DFT results

Crystal & Symmetry & System & Method & Remark & Result \\
\hline
In$_2$O$_3$ (bixbyite), (111) surface, no adsorbates & - & reaction In* + 3 HCl(g) + 2 NH3(g) → In vacancy holding 3 H + InCl3(NH3)2(g) at a top In atom (originally bonded to 5 O), 1.78 nm² cell & rev-vdW-DF2//r²SCAN+rVV10 & not checked against measurements & overall reaction energy per atom removed -3.31 eV \\
the gas-phase dissociative electron attachment e⁻ + Ru(C6H6)(C4H6) → Ru(C4H6)⁻ + C6H6 & - & ligand: butadiene & r²SCAN-D4//ωB97X-D3(BJ) & not checked against measurements & thermochemical threshold energy at 0 K 2.63 eV \\
otherwise H-covered Si(110) & - & band of the Si-H stretch of SiH bonded to three Si (2 modes per cell) at the reacting site after the step SiH2Cl2(g) → SiH2Cl* + Cl* (at two bonded surface atoms (bare Si and bare Si)), 1.3 nm² cell & GGA-PBEsol & the product may have lower forms & mean length of the stretching bonds 1.506 Å \\
4H-SiC(000$\bar{1}$) with bilayer-height steps and H termination away from the reaction site & - & reaction Cl* + H* → HCl(g) (recombinative desorption) at two neighbouring atoms of a step's edge (Si-Cl and Si-H), 2.62 nm² cell & RPBE//r²SCAN+rVV10 & r2SCAN+rVV10 missed its lab check on barriers; a spin crossing wasn't calculated; no saddle was found & activation barrier 3.45 eV \\
monoclinic hafnia & P2$_1$/c, monoclinic & $\mathrm{Sr_{Hf}}$-$\mathrm{N_{O}}$ associate, charge +2, at a 3-fold site of O, C1 symmetry & r²SCAN & - & bond length N-O (the shortest at the defect, 96-site cell, one k-point) 1.334 Å; net spin moment 1 μB \\
fcc Rh Σ9 (221)[1$\bar{1}$0] symmetrical tilt grain boundary with Ni impurity & - & one solute atom per 0.87 nm² & RPBE & the same calculation in r2SCAN missed its lab check & segregation energy from a substitutional site in bulk Rh (negative if bound) (most stable site) -0.10 eV \\
extra hydrogen atom in an interstitial position near the boundary between HfO$_2$ (amorphous) and WSe$_2$ (monolayer) & - & 6.7 Å into the amorphous HfO2 from interface 2, bonded to 1 O at charge +1, bonded to 2 Hf at charge -1 & HSE06+D3(BJ) & one site in one model; this method missed its lab check & transition level above valence band of monolayer WSe2 (+1/-1) 1.42 eV; transition level below conduction band of monolayer WSe2 (+1/-1) 0.33 eV; transition level above valence band of amorphous HfO2 (+1/-1) 3.73 eV; transition level below conduction band of amorphous HfO2 (+1/-1) 1.82 eV \\
α-cristobalite SiO2(101) with 4.9 single silanols per nm² & - & etch step (*CH2)(*O)2SiF + H2O(g) → (*O)2SiF(OH) + *CH3 (H2O breaking the Si-C back bond; CH2 in place of one of the site's O neighbours), 1.63 nm² cell & ωB97M-V//r²SCAN+rVV10 & r2SCAN+rVV10 missed its lab check on barriers & activation barrier (from the adsorbed state) 2.58 eV; transition-state energy (relative to the separated reactants) 2.04 eV; reverse barrier 2.11 eV \\
interstitial Na in organosilicate glass (SiCOH) with a methyl-to-Si ratio of 1 & - & charge 0, mean over cells & r²SCAN & the glass is a bond-switching model; charge or spin leaves the guest in some cells & Bader charge of Na (at the transition state of migration) 0.51 e; net spin moment (at the transition state of migration) 1 μB; distance from Na to its nearest atom (at the transition state of migration) 2.48 Å; strain energy of the glass (at the transition state of migration) 0.25 eV \\
Si(100)-(2×1), with one OH and one H on each dimer, and every OH on the same side of the row versus amorphous HfO2 with 6.7 OH per nm² & - & initial uptake of MoO2Cl2 with no inhibitor, precursor at 10 Pa & transition-state theory on r²SCAN+rVV10 (no better than guessing on published processes) & this method missed its lab check on sticking probabilities; first steps on ideal surfaces, not a film's selectivity; one patch of a glass that a learned potential made; this approach missed its lab check on selectivity & log10 of the uptake rate on hydroxylated Si over that on HfO2 (250 °C) -2.6; log10 of the uptake rate on hydroxylated Si over that on HfO2 (400 °C) -3.2; log10 of the uptake rate on hydroxylated Si over that on HfO2 (550 °C) -3.5 \\
GaP (gallium phosphide) & F$\bar{4}$3m, cubic & In substituting for Ga at an intrinsic stacking fault (ISF) on (111), charge 0, relative to its site in the bulk & r²SCAN (VASP) & not checked against measurements & site energy (0.4 Å from the fault's middle towards the cation face, in hexagonal stacking) -0.043 eV; site energy (2.8 Å from the fault's middle towards the anion face, in hexagonal stacking) -0.027 eV; site energy (3.6 Å from the fault's middle towards the cation face, in cubic stacking) -0.014 eV; site energy (5.9 Å from the fault's middle towards the anion face, in cubic stacking) 0.001 eV; site energy (9.9 Å from the fault's middle towards the cation face, in cubic stacking) 0.000 eV \\
SiOₓ glass (x = 1.5, simulated as Si$_{44}$O$_{66}$) & - & reaction Si-O + HF → Si-F + H-O of one molecule with one Si-O bond, at one 1.63 Å bond picked as typical, with the attacked Si bonded to 3 O and 1 Si, and the leaving O to 2 Si at an angle of 137° to the bond & transition-state theory on r²SCAN+rVV10 & not checked against measurements; the glass is a bond-switching model; may be several orders of magnitude too high; no tunnelling or back reaction & log10 of the rate constant in s⁻¹ (once the molecule is beside the bond, 25 °C) -13.1; log10 of the rate per bond in s⁻¹ (in equilibrium with the gas at 1 bar, 25 °C) -13.1 \\